DFT results

crystal; space group; case; theory; remark; result
gadolinium-doped HfO2 in the polar Pca2_1 phase, Gd on 6.25% of cation sites with compensating V_O on 1.56% of O sites; -; 0% biaxial strain relative to the polar phase's (111) plane, lowest-energy orientation for this phase, one Hf30Gd2O63 SQS cell; r2SCAN; not checked against measurements; "shortest edge length of the pseudo-cubic unit cell 5.052 Å; second-longest pseudocubic lattice parameter 5.098 Å; maximum pseudocubic lattice parameter 5.262 Å"
cubic yttria; Ia-3; Ge(Y)-V(O) pair, charge -3, on the Y site with 6 O at 2.25 to 2.33 Å, atom: Ge with 1 O at 1.94 Å and 2 Y at 2.81 to 2.88 Å, part of the defect; HSE06 ΔSCF on r²SCAN geometries; such values missed their lab check; ΔE_B(Ge 2p) relative to Ge_Y (q = +1) -5.00 eV
α-cristobalite SiO2(101) slab bearing 4.9 single silanols (≡Si-OH) per square nanometer of surface; -; gain peak (mostly the B-O stretch of O bonded to B and Si) in the infrared difference spectrum (after less before, reacting groups only, field normal to the surface, 20 cm-1 line width) of the step O-SiMe3* + BCl3 → O-BCl2* + SiMe3Cl (earlier: SiMe3(NMe2) binds at O-H and loses NMe2 as HNMe2), 1.6 nm² supercell; r²SCAN+rVV10; "such values missed their lab check in r2SCAN+rVV10; the product may have lower forms"; vibrational frequency in the harmonic approximation 1424 1/cm
gaseous MgCp(CF3)⁺; -; doublet, cation of: (cyclopentadienyl)(trifluoromethyl)magnesium; ωB97X-D3(BJ); -; "net atomic charge of magnesium in the Hirshfeld scheme 0.69 e; Hirshfeld fragment charge of Cp 0.61 e; total Hirshfeld charge of the CF₃ fragment -0.30 e; Hirshfeld spin population ρ_spin(Mg) 0.07; Hirshfeld α − β electron population of the cyclopentadienyl ligand 0.94; CF3 Hirshfeld spin population 0.00"
silicon (Si); -; Al(Si)-Se(Si) pair, charge 0, spin 1/2, about C3v symmetry, nucleus: Si with 4 Si at 2.36 Å, 3.7 Å from the atom with the most spin, mean of 6 alike; PBEsol on HSE06 geometries; probably depends on the cell's size; Voronoi spin population of the atom 0.013 electrons
amorphous Si3N4 with 4.3 F and 4.3 NH per nm²; -; "surface Si atom (bonded to 4 N, and to N of the adsorbate; 1.5 Å below the adsorbate-free surface's top heavy atom) beside intact adsorbed pyridine, coverage 0.86 per nm²"; PBEsol ΔSCF on r²SCAN+rVV10 geometries; "its lab check passed, but had no case like this; one small patch, and a learned potential made the glass; the surface is metastable, as it has a lower form"; "Si 2p3/2 BE (vs. E_vac of the adsorbate-free surface, one-point calibration to experiment) 106.97 eV; Si 2p3/2 binding energy shift relative to the substrate peak 0.11 eV"
hydroxylated rutile SnO2(110) with 4.7 terminal and 4.7 bridging OH groups per nm²; -; "reaction O-SnBr3* + H2O → O-SnBr2(OH)* + HBr (co-reactant's ligand exchange; following O-H* + SnBr4 → O-SnBr3* + HBr; the grafted Sn is bonded to one O and one OH of the surface), surface cell area 1.29 nm²"; transition-state theory on HSE06-D3(BJ)//r²SCAN+rVV10; "r2SCAN+rVV10 missed its lab check on barriers; sensitive to the slab's thickness; the products lie above the transition state"; "log10 k_ads→TS (k in s⁻¹) at 300 °C 4.4; log10 k_ads→TS (k in s⁻¹) at 400 °C 5.6"
amorphous indium-zinc oxide (5:1 In:Zn); -; "Zn atom (bonded to 5 O; 3.54 Å from the defect) at interstitial H (charge -1; as H on metal; nearest metals In at 1.9 Å, In at 1.9 Å, In at 3.2 Å, In at 3.2 Å and In at 3.5 Å)"; LAK on r²SCAN geometries; "such values missed their lab check; a learned potential made the glass; usually not the lowest form at this charge; includes a lasting rearrangement of the glass"; zinc-67 quadrupolar coupling C_Q -25.2 MHz